{"compound": "HfF4 (100) with one HfF4 unit added", "system": "reaction Hf* + 4 F* + 3 SiI4(g) → HfFI3(g) + 3 SiFI3(g) at the added Hf atom (originally bonded to 6 F), cell area 1.52 nm²", "method": "r2SCAN+rVV10", "remark": "this method missed its lab check on which materials etch", "overall reaction energy per atom removed [eV]": 1.38}